DFT results

the first intermediate in the aqueous oxidation of the Ge-Ge bond of GeH(GeH3)(OH)-GeH3 (a cluster model of germanium) by H2O2 with HCl, 3 further explicit waters, etchant at 1 mol/L, its parts already together, multistep oxidation; at this point: adduct by ωB97M-V/SMD//B3LYP-D4 → Wiberg bond order between the central Ge and the leaving Ge 0.96, partial charge on the central Ge from IAO population analysis 0.49 e, IAO charge q(Ge) of the leaving atom 0.29 e
first intermediate in the aqueous cleavage of the Ge-Ge bond of Ge(GeH3)(OH)2-GeH3 (a cluster model of germanium) by F⁻, 1 further explicit water, etchant at 1 mol/L, associative path; at this point: adduct by ωB97M-V/SMD//B3LYP-D4 → Wiberg bond order between the central Ge and the leaving Ge 0.91, partial charge on the central Ge from IAO population analysis 0.99 e, IAO charge q(Ge) of the leaving atom 0.21 e, Wiberg bond index of the newly formed Ge–F bond 0.33